First-principles data

A Ti atom (bonded to 3 O and 5 C) of gaseous trimethoxo(pentamethylcyclopentadienyl)titanium (Ti(C5Me5)(OMe)3) (free gas-phase molecule) was studied in r2SCAN on r2SCAN+rVV10 geometries, where its Bader charge of Ti (ground state) equals 2.09 e and its Bader charge of Ti (with the core hole, counting its charge) equals 1.82 e.

Within r2SCAN on r2SCAN+rVV10 geometries, a surface Ti atom (bonded to 5 N, and to O of the adsorbate; 0.1 Å below the adsorbate-free surface's top heavy atom; one of 3 alike) beside intact adsorbed tricarbonyl(2,3-dimethylbutadiene)ruthenium on TiN(100) (clean surface) (θ = 0.86 nm⁻²) is found to have a Bader charge of Ti (ground state) of 1.89 e, a Bader charge of Ti (with the core hole, counting its charge) of 1.51 e and a range of the initial-state Ti 2p3/2 shifts over the like atoms (highest less lowest) of 0.06 eV.